First-principles data

1. polar orthorhombic (Pca21) Hf0.5Zr0.5O2, stress-free, one quasi-random Hf16Zr16O64 cell, single domain, axis 1 the long one and 3 along the polarization as counted from fluorite: r2SCAN+rVV10 (remark: not checked against measurements) d33 -2.4 pm/V, d31 -2.4 pm/V, d32 -2.4 pm/V, d15 -2.5 pm/V, d24 7.3 pm/V, d33,f of a substrate-clamped film along the c axis -3.88 pm/V
2. wurtzite GaN with 12.5% Zn and 12.5% Hf on the cation sublattice, stress-free, one quasi-random Ga36Zn6Hf6N48 cell, single domain: r2SCAN+rVV10 (remark: this method missed its lab check) d33 7.5 pm/V, d31 -3.2 pm/V, d15 -3.4 pm/V, d33,f of a substrate-clamped film along the c axis 5.04 pm/V
3. wurtzite AlN with 2.08% Li and 4.17% Hf on the cation sublattice, stress-free, one quasi-random Al45Hf2LiN48 cell, single domain: r²SCAN (remark: the same calculation in r2SCAN+rVV10 missed its lab check) d33 6.6 pm/V, d31 -2.6 pm/V, d15 -2.5 pm/V, d33,f of a substrate-clamped film along the c axis 4.89 pm/V
4. wurtzite GaN with 25% Mg and 12.5% Ta on the cation sublattice, stress-free, one quasi-random Ga30Mg12Ta6N48 cell, single domain: r²SCAN (remark: the same calculation in r2SCAN+rVV10 missed its lab check) d33 6.3 pm/V, d31 -2.5 pm/V, d15 -2.9 pm/V, d33,f of a substrate-clamped film along the c axis 4.45 pm/V
5. wurtzite Al0.67Sc0.33N with Hf on 12.5% of the cation sites and compensating vacancies on 4.17% of the cation sites, stress-free, one quasi-random Al24Sc16Hf6N48 cell, single domain: r2SCAN+rVV10 (remark: this method missed its lab check; functionals disagree widely) d33 44.5 pm/V, d33,f of a substrate-clamped film along the c axis 20.24 pm/V
6. wurtzite GaN with Be on 4.17% of the cation sites and O on 4.17% of the anion sites, stress-free, one quasi-random Ga46Be2N46O2 cell, single domain: r2SCAN+rVV10 (remark: this method missed its lab check) d33 2.7 pm/V, d31 -1.2 pm/V, d15 -2.2 pm/V, d33,f of a substrate-clamped film along the c axis 2.13 pm/V
7. wurtzite Zn0.67Mg0.33O with Ca on 8.33% of the cation sites, stress-free, one quasi-random Zn28Mg16Ca4O48 cell, single domain: r²SCAN (remark: the same calculation in r2SCAN+rVV10 missed its lab check) d33 20.4 pm/V, d31 -8.8 pm/V, d15 -10.5 pm/V, d33,f of a substrate-clamped film along the c axis 9.45 pm/V
8. wurtzite Ga₀.₇₅Sc₀.₂₅N with 16.7% B on the cation sublattice, stress-free, one quasi-random Ga28Sc12B8N48 cell, single domain: GGA-PBEsol (remark: the same calculation in r2SCAN+rVV10 missed its lab check) d33 9.7 pm/V, d31 -4.2 pm/V, d15 -3.0 pm/V, d33,f of a substrate-clamped film along the c axis 5.80 pm/V
9. Be/O co-substituted wurtzite GaN (2.08% of cation sites Be, 2.08% of anion sites O), stress-free, one quasi-random Ga47BeN47O cell, single domain: HSE (remark: the same calculation in r2SCAN+rVV10 missed its lab check) d33 2.6 pm/V, d31 -1.3 pm/V, d15 -2.7 pm/V, d33,f of a substrate-clamped film along the c axis 2.00 pm/V
10. wurtzite AlN with In on 8.33% of the cation sites and Lu on 8.33% of the cation sites, stress-free, one quasi-random Al40In4Lu4N48 cell, single domain: r²SCAN (remark: the same calculation in r2SCAN+rVV10 missed its lab check) d33 6.4 pm/V, d31 -2.7 pm/V, d15 -3.1 pm/V, d33,f of a substrate-clamped film along the c axis 4.61 pm/V
11. ZrO₂:Mg (Pca2₁, 3.12% cation-site substitution, 1.56% of O sites vacant for charge balance), stress-free, one quasi-random Zr31MgO63 cell, single domain, axis 1 the long one and 3 along the polarization as counted from fluorite: GGA-PBEsol (remark: not checked against measurements) d33 -2.1 pm/V, d31 -2.1 pm/V, d32 -3.3 pm/V, d15 -3.2 pm/V, d24 9.9 pm/V, d33,f of a substrate-clamped film along the c axis -3.83 pm/V
12. HfO₂:Ga (Pca2₁, 18.8% cation-site substitution, 4.69% of O sites vacant for charge balance), stress-free, one quasi-random Hf26Ga6O61 cell, single domain, axis 1 the long one and 3 along the polarization as counted from fluorite: HSE (remark: not checked against measurements) d33 -3.9 pm/V, d31 -5.2 pm/V, d32 -0.7 pm/V, d15 -6.1 pm/V, d24 3.0 pm/V, d33,f of a substrate-clamped film along the c axis -5.06 pm/V